Calculated properties

Crystal	Space group	Method	Result
YIrO5	C2/c	r²SCAN	interband ε2 (0.5 eV) 5.1; interband ε2 (0.75 eV) 2.5; interband ε2 (1 eV) 2.8; interband ε2 (1.25 eV) 3.5; interband ε2 (1.5 eV) 5.3; interband ε2 (2 eV) 9.7
rubidium copper thorium telluride Rb2Cu2ThTe4	C2/m	r2SCAN+rVV10	elastic constant (C11) 67.6 GPa; elastic constant (C12) 10.4 GPa; elastic constant (C13) 21.4 GPa; elastic constant (C22) 65.1 GPa; elastic constant (C23) 21.6 GPa; elastic constant (C33) 47.2 GPa
lithium manganese tin chloride Li2MnSnCl6	R3	r2SCAN+U	energy above hull 40 meV/atom; density 2.94 g/cm³; formation energy with spin-orbit coupling -1.613 eV/atom
intermetallic Fe2Pd7Pt2	P-1	r²SCAN	sizes of spin moments (with spin-orbit coupling, Fe) 3.52 μB; sizes of spin moments (with spin-orbit coupling, Pd) 0.30 μB; sizes of spin moments (with spin-orbit coupling, Pt) 0.40 μB; net spin moment (with spin-orbit coupling) 9.63 μB per formula unit
lithium lead tin chloride Li2PbSnCl8	P-1	r2SCAN+rVV10	distance to the next valence band 0.31 eV
thallium copper ruthenium chloride TlCuRuCl6	P21	r2SCAN+rVV10	formation energy -0.89 eV per atom
SrRhBi2	Immm	r2SCAN+rVV10	field gradient Vzz (Rh) -3.80 ×10²¹ V/m²; field gradient's asymmetry (Rh) 0.57
cesium neptunium zirconium selenide Cs3Np2ZrSe6	C2/m	r2SCAN+rVV10	largest spin moment within a sphere 3.76 μB
C14H12N4O5	P-1	r2SCAN+rVV10	energy above hull 441 meV/atom; cohesive energy 4.92 eV/atom; density 1.57 g/cm³
CaPd2As2	P4/mmm	r²SCAN	wavelength (dip in reflectance) 460 nm; reflectance (dip in reflectance) 31 %
ordered HfCoIrIn0.5Ga0.5	P-4m2	r²SCAN	shear modulus 78.8 GPa; Young's modulus 208 GPa; Poisson ratio 0.32; density 13.9 g/cm³; hydrostatic bulk modulus 190 GPa; universal anisotropy index 0.63
francium lead fluoride FrPb2F5	I4/mmm	r2SCAN + SOC	valence spin splitting 0.00 meV; valence spin splitting coefficient α 0.00 eV Å; conduction spin splitting 0.00 meV; conduction spin splitting coefficient α 0.00 eV Å